{"compound": "Li8Te3S", "space_group": "Pm-3m", "method": "LDA", "remark": "doubtful: it includes the strain energy of another functional's geometry", "mixing energy relative to Li2S and Li2Te in the Fm-3m structure [meV/atom]": 27.41}